gas-phase reaction cod → cyclo[CCCH2CH2CHCHCH2CH2] + H2, cod: 1,5-cyclooctadiene | ωB97M-V//PBE0-D3(BJ) (remark: not checked against measurements) | reaction enthalpy at 298 K: 201.4 kJ/mol
La2PI2 in P-3m1, r2SCAN structure | r²SCAN (remark: without dispersion, so weakly bound layers or chains may lie too far apart) | product ρλ of resistivity and mean free path (constant mean free path, along a): 25.6 ×10⁻¹⁶ Ω m² | product ρλ of resistivity and mean free path (constant mean free path, along c): 2040 ×10⁻¹⁶ Ω m² | product ρλ of resistivity and mean free path (constant mean free path, from the conductivity's mean over directions): 38.1 ×10⁻¹⁶ Ω m²
acetic acid (CH3COOH) on pristine MgO(100), molecular adsorption, coverage 0.71 nm⁻² | rev-vdW-DF2//r2SCAN+rVV10 (remark: at best metastable, as a reacted form is lower in r2SCAN+rVV10) | adsorption energy (negative if bound): -0.49 eV
the reaction Ni(dmap)* + O* → Ni(CH3N(CH3)CH2C(CH3)O)* + OH* on Ni(111), dmap: 1-dimethylamino-2-propoxide | harmonic transition-state theory on rev-vdW-DF2 (remark: this method missed its lab check on barriers) | log10 of the forward rate constant in s⁻¹ (200 °C, per site at unit coverages): 2.5 | log10 of the forward rate constant in s⁻¹ (300 °C, per site at unit coverages): 4.4 | log10 of the forward rate constant in s⁻¹ (400 °C, per site at unit coverages): 5.8 | log10 of the backward rate constant in s⁻¹ (300 °C, per site at unit coverages): 5.4